## uncovered W(110) substrate, one impact of a neutral 75 eV Ar atom, incident along the normal, aimed at a point 0.1 Å from the middle of the widest gap between the top atoms, on a line that passes 1.57 Å from W at the top and 1.73 Å from W at the top, slab at 0 K
RPBE on r²SCAN geometries results
remark: not checked against measurements; an atom ended towards the impact's periodic image; a longer run might end differently; one trajectory, not a mean
net energy change of the relaxed slab plus any departed species at rest, relative to the pristine slab and the free projectile: 3.13 eV

## free monolayer of h-BN, one impact of a neutral 50 eV Ar atom, incident along the normal, aimed at a point 0.1 Å from the highest B atom, on a line that passes 0.10 Å from B at the top and 1.38 Å from N at the top, slab at 0 K
r2SCAN meta-GGA results
remark: not checked against measurements; one trajectory, not a mean
net energy change of the relaxed slab plus any departed species at rest, relative to the pristine slab and the free projectile: 16.30 eV